DFT results

formula; space group; case; theory; result
CoB; No. 63; +2.4% [100] uniaxial strain, lateral dimensions fixed; GGA-PBEsol; "density of states at the Fermi level 0.368 states/eV per atom; mean Fermi velocity 3.054 10⁵ m/s"
CaCu5-type Cu₅Gd; -; (0001) plane strained biaxially by -1%; GGA-PBE; "density of states at the Fermi level 0.578 states/eV per atom; spin polarisation near the Fermi level 7.66 %"